DFT results

r2SCAN on HSE06 geometries gives a substitutional Al atom neighboring a substitutional Al atom in Si-I (charge -1, spin 1/2, about D3d symmetry, nucleus: Si with 4 Si at 2.35 to 2.36 Å, 7.59 Å from the atom with the most spin, mean of 6 alike) (remark: the isotropic part lacks core polarization) an isotropic ²⁹Si hyperfine coupling a of -3.69 MHz and an axial ²⁹Si hyperfine coupling b (A∥ = a + 2b) of -0.92 MHz.
r2SCAN on HSE06 geometries predicts that a vacant Si site neighboring Ti on the Si site in 4H-SiC (4H polytype, charge -2, spin 1, on the hexagonal site of Si and the quasi-cubic site of Si, about Cs symmetry, nucleus: Si with 4 C at 1.84 to 1.91 Å, 3.65 Å from the atom with the most spin) (remark: the isotropic part lacks core polarization) has an isotropic ²⁹Si hyperfine coupling a of 11.7 MHz and an axial ²⁹Si hyperfine coupling b (A∥ = a + 2b) of 0.08 MHz.